Computed values

With DFT (LDA), we obtain for a neutral W vacancy in NbSe₂Te₂W (No. 156) (24-atom cell) a DOS near EF (about ±0.4 eV) of 0.684 states/eV per atom.
Calculations on a neutral C vacancy in Si4Ge3C (P-43m) (32-atom cell) with DFT-r2SCAN yield a DOS near EF (about ±0.4 eV) of 0.194 states/eV per atom.
Calculations on a Sb dopant on a Ge site (site 4 of 4) in ordered WGe₀.₈Si₁.₂ (No. 1) (1 in 8) with DFT-PBEsol yield a DOS near EF (about ±0.4 eV) of 0.197 states/eV per atom.
With rVV10, we obtain for a B dopant on a N site (next to 3 Hf and 3 Zr) in ordered Hf₀.₄Zr₀.₄Ti₀.₂N (No. 166) (20% B) a DOS near EF (about ±0.4 eV) of 0.409 states/eV per atom.